Simulation summary

At the DFT (r2SCAN) level, neutral Co_i in CoMg in Fd-3m, #227 (24-atom cell) shows a largest displacement of a host atom of 0.164 Å. At the DFT (LDA) level, the (110) surface plane of Sc3Te4 in C2/m, #12 (7.8 Å film) shows a density of electronic states g(E) within roughly 0.2 eV on either side of the Fermi level of 0.688 states/eV per atom. At the DFT (r2SCAN) level, the (110) surface plane of Au2CaMg in P4/mmm, #123 (12.1 Å film) shows a surface energy σ of 0.7 J m⁻². At the HSEsol level, the (100) surface of Sn3Ge2Si in I-4m2 (4.3 Å film, hydrogen-capped) shows a calculated band gap of 2.3 eV. According to PET-OMAD-S (machine-learned potential), neutral Vac_N (site 3 of 3) in AsGa4N3 in Pm, #6 (32-atom cell, from the pure elements) has an E_f of 1.7 eV. According to DFT (LDA), Ca_In in wolframite InO4Ta in P2/c, #13 (1 in 4) has a total spin moment ms of the cell of 0.932 μ_B and a largest local spin magnetic moment μ_spin of 0.089 μ_B. At the HISS level, the (11-20) surface plane of CGe5Si4 in R3m, #160 (5.7 Å film) shows an E_vac − EF of 4.8 eV. According to hybrid DFT (HSE06), the (100) surface plane of BaPd2SbSn in P4/nmm, #129 (7.0 Å film) has an E_vac − EF of 3.5 eV.